We ran HSE06 hybrid DFT on ordered Ga0.75Al0.25P (I-42m) and found that its computed band gap is 2.28 eV.
We ran r²SCAN+U on vanadium(III) oxyfluoride (Ama2) and found that its other spins edge below the valence band top is 2.42 eV and its other spins edge above the conduction band bottom is 1.41 eV.
When K2PuBr4Cl2 (C2/m) is calculated with r²SCAN+U, the net moment is 0.00 μB/atom.
When Na4La3CeS8 (R-3m) is calculated with r²SCAN+rVV10 shifted to the HSE06 gap, the onset of direct absorption at 1 per μm is 3.95 eV, the computed onset above band gap is 1.01 eV, the onset of direct absorption at 10 per μm is 5.36 eV, the direct absorption at 589 nm is 0.00 per μm and the efficiency of an ideal solar cell 0.5 μm thick by direct absorption is 2.1 %.